Simulation summary

[Boltzmann equation in r2SCAN] orthorhombic Ag2GeS3 in Cmc21, #36: mean phonon Γ/ω at 300 K (r2SCAN BTE) = 10.82 %
[Boltzmann equation in r2SCAN, with Si's mass set to 72.6] monoclinic Cu2SiS3, temperature: 300, mass of: Si, mass: 72.6: directionally averaged κ_L at 300 K from the r2SCAN phonon BTE with one element's mass altered = 5.28 W m-1 K-1, phonon thermal conductivity κ_ph in the highest-κ direction at 300 K, from the Boltzmann equation with r2SCAN and a modified mass for one element = 5.79 W m-1 K-1, lattice thermal conductivity along the least conductive direction at 300 K (BTE, r2SCAN, one element's atomic mass modified) = 5.02 W m-1 K-1, lattice thermal conductivity anisotropy κ_max/κ_min at 300 K with one element's mass changed (BTE, r2SCAN) = 1.15, isotopically pure average lattice thermal conductivity at 300 K (r2SCAN, BTE, one element's mass changed) = 5.30 W m-1 K-1, average frequency-normalised phonon broadening at 300 K from Boltzmann transport in r2SCAN with a modified mass for one element = 3.65 %
[DFT-r2SCAN] Ba3MgRe2O9 in P-3m1: volume = 13.2 A^3/atom
[DFT-r2SCAN] tetragonal ZnCu5P in P4/mmm, #123: G-modulus = 48 GPa, E-modulus = 130 GPa